First-principles data

HSE06 run on Al4CO4 (space group Cmc21), (010) surface, ending in O (out of CO) over C (out of CO) and 2 Al, from the bulk band edges finished: ionization energy = 8.03 eV
r2SCAN with HSE06 band edges run on zinc-blende ZnO, Cu(Zn) center finished: unpaired electrons (charge +1) = 2, unpaired electrons (charge 0) = 1
r2SCAN with HSE06 band edges run on alpha-AlF3 (space group R-3c, rhombohedral), Mg(Al) center, under the most favorable growth conditions for the defect (remark: further charges may be stable) finished: formation energy with Fermi level at valence band top (charge 0) = 1.11 eV, formation energy with Fermi level at valence band top (charge -1) = 4.28 eV
r2SCAN run on (10-10)-oriented SbB2O4F surface (space group P3_2, trigonal), O-terminated, with SbF beneath, from the bulk band edges finished: electron affinity = 2.61 eV
r2SCAN with HSE06 band edges run on Zn4Se3S (space group R3m, rhombohedral), S(Zn) center, position 3a, x/a = 0, y/b = 0, z/c = 0 finished: zero phonon line (electron capture at charge -1) = 1.32 eV, relaxation energy (electron capture at charge -1) = 1.70 eV
r2SCAN run on (001)-oriented LuTiSi surface (space group P4/nmm, tetragonal), Lu-terminated, with Si beneath finished: work function = 2.88 eV
r2SCAN run on (110)-oriented columbite TiO2 surface, O-terminated, with Ti beneath finished: tensile surface stress averaged over directions = 2.3 N/m
r2SCAN with HSE06 band edges run on RbYO2 (space group R-3m), O vacancy (remark: further charges may be stable) finished: transition level above valence band (+2/+1) = 2.65 eV, transition level below conduction band (+2/+1) = 2.51 eV, transition level above valence band (+1/0) = 4.23 eV, transition level below conduction band (+1/0) = 0.93 eV
r2SCAN+U+rVV10 run on AgMnBr4 (space group C2/m) finished: layer net moment = 4 μB per formula unit, layer thickness between outermost nuclei = 3.19 Å, layer spacing in the crystal = 6.07 Å, shortest contact between layers = 3.71 Å
r2SCAN with HSE06 band edges run on wurtz-stannite Ag2ZnSiS4, Zn(Si) center, under the most favorable growth conditions for the defect finished: formation energy with Fermi level in mid gap = 0.92 eV
r2SCAN run on (10-11)-oriented Y8SiAs4S3 surface (space group R-3m, rhombohedral), terminated by half a layer of Y, with As2S2 beneath finished: work function = 2.90 eV
HSE06 run on Ba2MgTeO6 (space group Fm-3m), (111) surface, ending in half a plane of Mg over BaO3, from the bulk band edges finished: ionization energy = 5.06 eV